Simulation summary

According to r2SCAN on HSE06 geometries, Nb on Hf's site next to a vacancy of O in monoclinic HfO2 (P21/c) (charge -3, spin 1, on the O site with 3 Hf at a mean 2.08 Å, about C1 symmetry, nucleus: Hf with 6 O at 2.06 to 2.36 Å, 2.87 Å from the atom with the most spin) (remark: the ground state is unsure) has a N↑ − N↓ in the atom's Voronoi cell of 0.130 electrons.
According to r2SCAN on HSE06 geometries, the Mg_{Si}–B_{Si} complex in 4H-SiC (4H polytype, charge +1, spin 1, on the quasi-cubic site of Si and the quasi-cubic site of Si, about C1 symmetry, nucleus: C with 3 Si at 1.85 to 1.87 Å and 1 Mg at 2.15 Å, with the most spin) has a N↑ − N↓ in the atom's Voronoi cell of 0.449 electrons.
According to r2SCAN on HSE06 geometries, the In_{Si}–C_{Si} complex in diamond cubic Si (Fd-3m) (charge 0, spin 1/2, about Cs symmetry, nucleus: Si with 3 Si at 2.32 to 2.34 Å and 1 In at 2.61 Å, with the most spin, mean of 2 alike) (remark: the cell is far too small for this state) has a N↑ − N↓ in the atom's Voronoi cell of 0.067 electrons.
At the DD-PBE0 on HSE06 geometries level, Tc_{Ti} in antiferrodistortive SrTiO3 (charge +2, spin 1/2, about C1 symmetry, nucleus: Tc with 6 O at 1.82 to 1.98 Å, part of the defect and with the most spin) (remark: some of the distortion may be the host's own) shows a N↑ − N↓ in the atom's Voronoi cell of 0.689 electrons.
At the HSE level, N on O's site next to Nb on Zr's site in monoclinic ZrO2 (P21/c) (charge -1, spin 1/2, on the O site with 4 Zr at a mean 2.21 Å, about C1 symmetry, nucleus: Zr with 6 O at 2.07 to 2.31 Å and 1 N at 2.19 Å, 3.34 Å from the atom with the most spin) shows a N↑ − N↓ in the atom's Voronoi cell of 0.015 electrons, a net s-electron spin within the atom's projector augmented-wave sphere of 0.002 electrons and a Nd↑ − Nd↓ in the atom's PAW sphere of 0.011 electrons.
At the PBEsol on HSE06 geometries level, Hg on Si's site in zinc-blende SiGe (F-43m) (an ordered alloy, charge 0, spin 1, about C3v symmetry, nucleus: Si with 4 Ge at 2.39 to 2.41 Å, 2.39 Å from the atom with the most spin, mean of 6 alike) (remark: the ground state is unsure) shows a N↑ − N↓ in the atom's Voronoi cell of 0.034 electrons.
According to r2SCAN on HSE06 geometries, Ga_{P} in cubic GaP (charge 0, spin 1, about C3v symmetry, nucleus: Ga with 1 Ga at 2.35 Å and 3 P at 2.36 to 2.37 Å, 2.35 Å from the atom with the most spin) (remark: the ground state is unsure) has a N↑ − N↓ in the atom's Voronoi cell of 0.001 electrons.
According to DD-PBE0 on HSE06 geometries, Ag_{Si} in beta-Si3N4 (charge 0, spin 3/2, about Cs symmetry, nucleus: Si with 4 N at 1.72 to 1.73 Å, 1.73 Å from the atom with the most spin, the higher in axial coupling's size of 2 such) has a N↑ − N↓ in the atom's Voronoi cell of 0.006 electrons.
At the r2SCAN on HSE06 geometries level, B on C's site next to Si on C's site in C (Fd-3m) (charge 0, spin 1/2, about C3v symmetry, nucleus: C with 4 C at 1.53 to 1.54 Å, 3.71 Å from the atom with the most spin, mean of 3 alike) shows a N↑ − N↓ in the atom's Voronoi cell of 0.013 electrons.
At the HSE level, Sn on Ga's site next to a vacancy of Ga in zinc-blende GaAs (F-43m) (charge 0, spin 1, about Cs symmetry, nucleus: Ga with 4 As at 2.44 to 2.47 Å, 4.58 Å from the atom with the most spin, mean of 2 alike) (remark: probably depends on the cell's size) shows a N↑ − N↓ in the atom's Voronoi cell of 0.008 electrons, a net s-electron spin within the atom's projector augmented-wave sphere of -0.003 electrons, a p contribution to the site's PAW-sphere spin magnetisation of 0.001 electrons and a Nd↑ − Nd↓ in the atom's PAW sphere of 0.006 electrons.
At the DD-PBE0 on HSE06 geometries level, the W_{Hf}–Al_{Zr} complex in HfZrO4 (hafnium zirconium oxide) (Pc) (polar orthorhombic phase, Hf and Zr in alternate (001) planes, charge 0, spin 1/2, about C1 symmetry, nucleus: Hf with 7 O at 2.03 to 2.35 Å, 3.51 Å from the atom with the most spin) shows a N↑ − N↓ in the atom's Voronoi cell of 0.003 electrons.
At the PBEsol on HSE06 geometries level, the V_{O}–P_{Si} complex in hafnon (HfSiO4) (charge 0, spin 1/2, about Cs symmetry, nucleus: Si with 4 O at 1.63 Å, 7.21 Å from the atom with the most spin) (remark: this charge is never the stable one) shows a N↑ − N↓ in the atom's Voronoi cell of 0.003 electrons.
According to r2SCAN on HSE06 geometries, Ru_{i} in sapphire (Al2O3) (charge +3, spin 1/2, about C1 symmetry, nucleus: Ru with 6 O at 1.93 to 2.07 Å and 1 Al at 2.26 Å, part of the defect and with the most spin) has a N↑ − N↓ in the atom's Voronoi cell of 0.781 electrons.
According to PBEsol on HSE06 geometries, the Li_{i}–Li_{Ga} complex in beta-Ga2O3 (charge 0, spin 1/2, on the Ga site with 4 O at a mean 1.84 Å, about C1 symmetry, nucleus: Ga with 4 O at 1.82 to 1.87 Å, 3.26 Å from the atom with the most spin) (remark: a lower, rearranged state exists) has a N↑ − N↓ in the atom's Voronoi cell of -0.001 electrons.
According to r2SCAN on HSE06 geometries, Fe on Y's site in cubic Y2O3 (Ia-3) (charge +1, spin 2, on the Y site with 6 O at a mean 2.28 Å, about Ci symmetry, nucleus: Fe with 6 O at 1.94 to 2.26 Å, part of the defect and with the most spin) has a N↑ − N↓ in the atom's Voronoi cell of 3.536 electrons.
According to HSE, Cu_{Ge} in rutile GeO2 (P42/mnm) (charge -2, spin 1/2, about C2h symmetry, nucleus: Cu with 6 O at 1.95 to 2.05 Å, part of the defect and with the most spin) has a N↑ − N↓ in the atom's Voronoi cell of 0.800 electrons, a net s-electron spin within the atom's projector augmented-wave sphere of 0.008 electrons, a p contribution to the site's PAW-sphere spin magnetisation of -0.002 electrons and a Nd↑ − Nd↓ in the atom's PAW sphere of 0.801 electrons.